Simulation summary

the reaction Mo(CH2CHCH2)* → Mo* + CH2CHCH2* on Mo(111) by r2SCAN+rVV10//rev-vdW-DF2 (remark: this method puts whole depositions too far uphill) -> ΔE_rxn (species adsorbed separately) 0.36 eV
the reaction HCOOH* → HCO* + OH* on Ru(0001) precovered with 1.9 (EtCp) per nm², 1.59 nm² cell by rev-vdW-DF2 (remark: not checked against measurements; an adsorbed state may be short-lived) -> ΔE_rxn (species adsorbed separately) -0.37 eV
elementary step IrCl3* + Zn* → IrCl2* + ZnCl* on Ir(111) by optB88-vdW//rev-vdW-DF2 (remark: this method puts whole depositions too far uphill; a bond is so stretched that an adsorbate may be little more than its pieces) -> ΔE_rxn (species adsorbed separately) -0.53 eV
Rh(211): cyclo[CCH2CH2CHCHCH2CH2CH]* → cyclo[CCH2CH2CHCHCHCH2CH]* + H* by optB88-vdW//rev-vdW-DF2 (remark: not checked against measurements) -> ΔE_rxn (species adsorbed separately) -0.29 eV